## IrVO4 (P-421m)
r2SCAN+rVV10 results
formation energy from the elements: -1.82 eV atom⁻¹

## Ti$_{7}$Ni$_{2}$Sb$_{8}$ (Cm)
r2SCAN results
formation energy from the elements: -0.47 eV atom⁻¹

## Cs$_{2}$BiCuCl$_{6}$ (P6$_{3}$mc)
r2SCAN+rVV10 results
formation energy from the elements: -1.61 eV atom⁻¹

## NaCdIr$_{2}$O$_{6}$ (C2/m)
r2SCAN results
formation energy from the elements: -0.97 eV atom⁻¹

## Ag2CuNbSe4 (I222)
vdW-DF-cx results
formation energy from the elements: -0.35 eV atom⁻¹

## Sr2RhSbO6 (P21/c)
r2SCAN+rVV10 results
formation energy from the elements: -2.21 eV atom⁻¹

## ThOTe (P4/nmm)
PBE results
formation energy from the elements: -2.61 eV atom⁻¹

## CaYAlO4 (P4/nmm)
r2SCAN results
formation energy from the elements: -3.51 eV atom⁻¹